* tetragonal Hf₂NbCN₂ [I4mm, No. 107]: r2SCAN theoretical density 11.70 g/cm^3, ⟨dNN⟩ 2.230 angstrom, length of lattice vector a 3.194 angstrom, cell length c 13.63 angstrom, average nearest-neighbor distance at the 6-coordinate Nb site 2.264 angstrom
* Ti3In2Al [P4/mmm], on the lattice of Sc3In2Al: AM05 electronic DOS in a window of about ±0.2 eV centered on the Fermi energy 1.118 states/eV per atom
* rhombohedral Cs₂TeN₂ [R-3m, No. 166]: PBEsol electron effective mass 1.07 m_0
* tetragonal CuAl₃P₂Se₂ [P-4m2, No. 115], -1% biaxial strain in the (001) plane: M06-SX calculated band gap 2.11 eV